Q: What does DFT (r2SCAN) give for CoNi in P63/mmc?
A: The net spin moment is 1.27 Bohr magnetons per atom.
Measurements on CoNi (Fm-3m) find a saturation moment per atom of 1.2 μB (extrapolated to 0 K and infinite field, magnetic induction).

Q: What does r²SCAN+rVV10 give for CsInSe2 (cesium indium selenide) in Immm, #71?
A: The net spin moment is 0.00 Bohr magnetons per atom.

Task: estimate the DFT-PBE result for TbNbO4 in C2/c (remark: 4f moments left out).
Answer: net spin moment 0.00 Bohr magnetons per atom

Task: estimate the DFT (r2SCAN) result for KRhTe2 in P-3m1.
Answer: net spin moment 0.00 Bohr magnetons per atom